First-principles data

1. Ag₃W (space group #221): SevenNet-0 (machine-learned potential) E_form 0.72 eV/atom